{"formula": "monoclinic HfO2", "sg": "P21/c", "case": "Mg on Hf's site next to Y on Hf's site", "xc": "PBE0", "Eb (Mg(Hf)^0 + Y(Hf)^- → (Mg(Hf)-Y(Hf))^-, isolated defects minus complex) [eV]": 0.26, "Eb (Mg(Hf)^2- + Y(Hf)^- → (Mg(Hf)-Y(Hf))^3-, isolated defects minus complex) [eV]": -0.31}